| Compound | Case | Functional | Remark | Core-level In 3d5/2 binding-energy shift (relative to the substrate's own line) [eV] | Initial-state part of the In 3d5/2 shift (relative to the substrate's own line) [eV] | Final-state (screening) part of the In 3d5/2 shift (relative to the substrate's own line) [eV] |
|---|---|---|---|---|---|---|
| bare InP(110) | surface In atom (bonded to 3 P, and to N of the adsorbate; 0.3 Å below the adsorbate-free surface's top heavy atom; one of 2 alike) beside the adsorbed product of the step N2H4 → NHNH2* + H* (N2H4 dissociates at a bond to H), coverage 0.68 per nm² | r2SCAN ΔSCF on r2SCAN+rVV10 geometries | its lab check passed, but had no case like this; the product may have lower forms | -0.11 | -0.38 | 0.27 |